{"compound": "SrRhO₃", "space_group": "Pnma, #62", "system": "(0 0 1) slab", "method": "DFT (r2SCAN)", "surface energy γ [J m-2]": 1.24}
{"compound": "La₂CoHfO₆", "space_group": "P2₁/c, #14", "method": "r2SCAN+U", "volume [Å³/atom]": 13.3}
{"compound": "NiCu₂", "space_group": "Immm, #71", "method": "DFT (r2SCAN)", "crystallographic density D_x [g cm⁻³]": 9.32, "formation energy with respect to competing phases [meV atom⁻¹]": 44, "E_coh per atom [eV/atom]": 4.10, "density of states at the Fermi level [per eV per atom]": 0.52}
{"compound": "ordered Zn₂PBr₀.₅Cl₀.₅", "space_group": "I4̄2m, #121", "method": "r2SCAN+rVV10", "volume [Å³/atom]": 22.1}
{"compound": "Y3CoSi4", "space_group": "P-62c", "method": "DFT (r2SCAN)", "crystallographic density D_x [g cm⁻³]": 4.46, "formation energy with respect to competing phases [meV atom⁻¹]": 162, "E_coh per atom [eV/atom]": 5.13, "density of states at the Fermi level [per eV per atom]": 0.54}
{"compound": "Li₂MgSe₂", "space_group": "P4₂/nmc, #137", "method": "DD-r2SCANH with spin-orbit coupling", "calculated band gap [eV]": 4.50}
{"compound": "Ca₂Pb₂YInTe₆", "space_group": "C2/m, #12", "method": "DFT (r2SCAN)", "enthalpy of formation [eV/atom]": -1.16}
{"compound": "ScAgAl₃", "space_group": "Cmmm, #65", "system": "(1 3 1) slab", "method": "DFT (r2SCAN)", "electron work function [eV]": 4.14}